DFT results

According to rev-vdW-DF2, the decomposition of adsorbed CH3CH2CH2CH to adsorbed CH3CH2CH2C and adsorbed H on silicon-terminated TiSi(210) (indexed with b < c < a) has a dTS(C-H), breaking bond of 1.65 Å, a ν‡ (magnitude of the imaginary frequency, fixed slab) of 1007 cm^-1, a net charge on the adsorbate at the saddle point (Bader partitioning) of -1.38 e and a ZPE correction to Ea,fwd of -0.15 eV. According to PBEsol on rescaled r2SCAN geometries (VASP), interstitial Pt atom at a coherent twin interface on the (111) plane of Si (Fd-3m) (charge state 0, relative to its most stable bulk site) (remark: not checked against measurements) has a site energy ΔE for 6-fold Si coordination, 1.4 Å from the central plane of the planar defect of -0.195 eV. According to DD-r2SCAN, the vacancy-Ge pair (V(Si)–Ge(Si)) in beta-Si3N4 (lowest formation energy configuration for each q) (remark: the supercell may bias an open shell's anisotropy; not checked against measurements) has a P_min (q = -1, EF at VBM), lowest principal value of the elastic dipole tensor Pij (P > 0 for expansion) of -5.8 eV, an intermediate principal component of the defect elastic dipole in charge state -1, Fermi energy at the valence-band maximum, positive for a defect that expands the host of 7.1 eV and a largest eigenvalue of the defect force-dipole tensor at charge -1, with the Fermi level at the valence band edge (positive when the defect expands the lattice) of 10.2 eV. At the LC-ωPBE-D3(BJ)/SMD//B3LYP-D4 level, the cleavage of the Si–N bond of the silicon nitride cluster model Si(NH2)3-NHSiF3 by HF in aqueous solution (associative attack at 1 molar etchant, with 3 more water molecules included explicitly) (remark: this method missed its lab check) shows a ΔG of the reactant complex vs. separated reactants (25 °C) of 4.7 kJ mol⁻¹, a Gibbs free energy of the first transition state (Si-F bond formation) relative to the separated reactants at 25 °C of 16.9 kJ mol⁻¹, a relative free energy ΔG of the adduct IM1 at 25 °C (separated reactants taken as zero) of -56.2 kJ mol⁻¹, a Gibbs free energy of the second intermediate (adduct) relative to the separated reactants at 25 °C of -17.7 kJ mol⁻¹, a TS3 free energy relative to the reactants at infinite separation (Si-O bond-forming step with H transfer, T = 25 °C) of 32.0 kJ mol⁻¹ and a ΔG(INT3, adduct) vs. separated reactants at 25 °C of -64.4 kJ mol⁻¹. According to GGA-PBEsol, a single Mo atom adsorbed at the B step edge (triangular microfacet) of Rh(111) (remark: the same calculation in r2SCAN+rVV10 missed its lab check on metal adatoms; one such structure, met by chance) has a free-atom-referenced adsorption energy once the atom has entered or restructured the surface of -6.978 eV. At the RPBE//rev-vdW-DF2 level, Co(CH3CH(CH3)NCHCNCH(CH3)CH3)* dissociating to Co* + CH3CH(CH3)NCHCNCH(CH3)CH3* on CoSi(100) terminated by both Co and Si shows a forward activation barrier from the adsorbed reactant of 0.92 eV. At the r²SCAN level, Ni migration by the vacancy mechanism in W (Im-3m) (on W's site, paired with a vacancy of W) (remark: not checked against measurements) shows an Em (3D) of 1.76 eV, a highest saddle-point energy for solute jumps, relative to the most stable solute–vacancy pair of 0.83 eV and a vacancy–solute binding energy, positive for attraction of 0.27 eV. According to r2SCAN+rVV10 in VASP, Cu adatom on Cu(111), 3% biaxial compression (remark: not checked against measurements) has a ΔE_hop, easy direction of 0.042 eV. At the r2SCAN+rVV10 level, tetragonal-phase (P4mm) BaTiO3(001) with RuO2-terminated SrRuO3(001) top and bottom contacts shorted together (21 cation planes with BaO outermost, SrRuO3 (Pm-3m perovskite) strained to the film's in-plane cell, sharp-interface monodomain model) (remark: not checked against measurements; sensitive to spin; a band edge is near the Fermi level in r2SCAN+rVV10, so carriers may spill into the film) shows an electric field across the film thickness (negative when opposing the polarisation) of -2.1 MV/cm. According to r2SCAN ΔSCF on r2SCAN+rVV10 geometries, a surface Hf atom (bonded to 6 O, and to N of the adsorbate; 1.6 Å below the adsorbate-free surface's top heavy atom) beside intact adsorbed imidazole on hydroxylated monoclinic HfO2(-111), with 2.3 terminal OH and 2.3 bridging OH per nm² (coverage 0.76 per nm²) (remark: its lab check passed, but had no case like this; its calibration, in a metal, may not carry over; less sure for a transition metal in a compound) has a Hf 4f7/2 core-level binding energy (CLBE, from the surface's pre-adsorption vacuum level, aligned to one measured peak) of 21.50 eV. At the rev-vdW-DF2 level, the Ta_Pt defect 2.3 Å below the Pt(111) surface shows a perpendicular height of tantalum measured from the outermost atoms of the clean surface of -2.18 Å, a Ta displacement from the ideal lattice site of 0.12 Å, a Ta–Pt nearest-neighbour distance of 2.72 Å, a Bader charge on Ta of 1.76 e and a maximum host-atom displacement of 0.06 Å. At the LC-ωPBE-D3(BJ)/SMD//B3LYP-D4 level, the aqueous cleavage of the Si-N bond of Si(OH)3-N(SiH3)2 (a cluster model of silicon nitride) by HO2⁻ (keeping its O-O bond) (3 further explicit waters, etchant at 1 mol/L, associative path) (remark: this method missed its lab check; the change with temperature is unreliable; ωB97M-V's Si-N barriers are far below those from measured etch rates) shows a log10(k_Eyring/s⁻¹) per bond at 80 °C with 1 mol/L etchant of 2.0.